Simulation summary

In3GaP4 in P-43m was studied in AM05, where its bulk elastic modulus equals 68 GPa.
BeO in P4_2/mnm (+1% biaxial strain in the (001) plane) was studied in HSE06@PBE, where its calculated lowest direct band-gap energy E_dir equals 8.946 eV. Measurements on unstrained BeO (P63mc) find a band gap of 10.6 eV.